According to r²SCAN, the copper hafnium telluride Cu<sub>2</sub>HfTe<sub>3</sub> (C2/m, no. 12) (-1.2% uniaxial strain along [100]) has an E<sub>strained</sub> − E<sub>unstrained</sub> of 0.941 meV/atom and a uniaxial stress σ (positive in tension) of -0.963 GPa.
According to GGA-PBEsol, Mn2Fe2PdPt5Ni6 (Fmm2) has a formation energy of -0.2 eV per atom.